Computed values

* defect complex of an oxygen vacancy and an added nitrogen atom near the a-HfO$_2$/a-In$_3$GaZn$_2$O$_8$ heterointerface, 2.9 Å into the amorphous In3GaZn2O8 from interface 1: HISS (remark: one site in one model; includes a wider rearrangement of the stack; its depth differs with its charge; the same calculation in HSE06 missed its lab check) +4/+3 CTL referenced to the VBM of amorphous In$_3$GaZn$_2$O$_8$ 1.46 eV
* defect complex of an oxygen vacancy and an added hydrogen atom near the a-Al$_2$O$_3$/a-In$_3$GaZn$_2$O$_8$ heterointerface, 1.3 Å into the amorphous Al2O3 from interface 1: hybrid DFT (HSE06) (remark: one site in one model; one charge is only metastable; the passivant doesn't stay bonded at the defect; includes a wider rearrangement of the stack; its depth differs with its charge; this method missed its lab check) +3/+1 CTL referenced to the VBM of amorphous In$_3$GaZn$_2$O$_8$ 2.98 eV